[r2SCAN (VASP)] carborundum in P63mc, substitutional B on the Si site at the (6,2) double Shockley stacking fault on the (0001) plane, 4H, Zhdanov symbol read toward the Si-face, q = -1, referenced to its hexagonal site in bulk on the low-energy side of the polar stacking fault (remark: not checked against measurements; uncertain by about 0.01 eV from the potential step across the fault): site energy at 0.9 Å from the fault center toward the anion face (cubic stacking) = 0.178 eV, site energy at 1.6 Å from the fault center toward the cation face (cubic stacking) = 0.114 eV, site energy at 3.5 Å from the fault center toward the anion face (cubic stacking) = 0.239 eV, site energy at 4.1 Å from the fault center toward the cation face (cubic stacking) = 0.051 eV, site energy at 14.2 Å from the fault center toward the cation face (cubic stacking) = 0.038 eV
[PBEsol on rescaled r2SCAN geometries (VASP)] Ge in Fd-3m, interstitial Cr at the extrinsic stacking fault on (111), charge +1, relative to its lowest site in the bulk (remark: not checked against measurements): site energy at 0.5 Å from the fault center with 4 Ge neighbors = -0.040 eV, site energy at 3.3 Å from the fault center with 6 Ge neighbors = -0.007 eV
[HSE06 on r2SCAN geometries (VASP)] indium monophosphide in F-43m, germanium on a phosphorus site at a coherent twin boundary (CTB) on (111), rotational twin, q = -1, referenced to the corresponding bulk site on the polar fault's low-energy side (remark: not checked against measurements; uncertain by about 0.005 eV from the potential step across the fault): site energy at 1.3 Å from the fault center toward the cation face (hexagonal stacking) = 0.020 eV, site energy at 2.1 Å from the fault center toward the anion face (cubic stacking) = 0.007 eV
[r2SCAN (VASP)] elemental silicon in Fd-3m, O substituting for Si at an intrinsic stacking fault (ISF) on (111), q = 0, with respect to the same defect in the bulk (remark: not checked against measurements): site energy at 0.4 Å from the fault center (hexagonal stacking) = -0.047 eV, site energy at 2.8 Å from the fault center (hexagonal stacking) = 0.041 eV, segregation energy in a cubic-stacked layer 3.6 Å from the fault centre = -0.030 eV, segregation energy in a cubic-stacked layer 5.9 Å from the fault centre = 0.034 eV, segregation energy in a cubic-stacked layer 9.8 Å from the fault centre = 0.002 eV
[r2SCAN (VASP)] aluminium in Fm-3m, Al vacancy at the intrinsic stacking fault on (111), with respect to the same site in the bulk (remark: not checked against measurements): site energy at 1.2 Å from the fault center (hexagonal stacking) = -0.053 eV, segregation energy in a cubic-stacked layer 3.5 Å from the fault centre = -0.031 eV, segregation energy in a cubic-stacked layer 5.8 Å from the fault centre = 0.015 eV, segregation energy in a cubic-stacked layer 10.4 Å from the fault centre = -0.001 eV
[PBEsol on rescaled r2SCAN geometries (VASP)] gallium monoarsenide in F-43m, silicon on a gallium site at a coherent twin boundary (CTB) on (111), rotational twin, q = +1, referenced to the corresponding bulk site on the polar fault's low-energy side (remark: not checked against measurements; uncertain by about 0.005 eV from the potential step across the fault): segregation energy E_seg (negative if favourable) in locally hexagonal stacking, 1.2 Å from the fault centre on the anion-face side = 0.001 eV, site energy at 2.0 Å from the fault center toward the cation face (cubic stacking) = -0.019 eV
[r2SCAN (VASP)] gallium monophosphide in F-43m, bismuth on a phosphorus site at a coherent twin boundary (CTB) on (111), rotational twin, 0 charge state, energy at its bulk site set to zero (remark: not checked against measurements): site energy at 1.2 Å from the fault center toward the cation face (hexagonal stacking) = -0.045 eV, site energy at 2.0 Å from the fault center toward the anion face (cubic stacking) = -0.010 eV, site energy at 4.3 Å from the fault center toward the cation face (cubic stacking) = 0.000 eV, site energy at 5.1 Å from the fault center toward the anion face (cubic stacking) = -0.001 eV, site energy at 7.5 Å from the fault center toward the cation face (cubic stacking) = 0.000 eV